Simulation summary

Crystal, Space group, Case, Functional, Total energy per atom referenced to zero strain [meV/atom], Uniaxial stress σ (positive in tension) [GPa]
AlBN2, R3m, -0.8% uniaxial strain along [0001], CHGNet 0.3.0 (machine-learned potential), 0.597, -3.056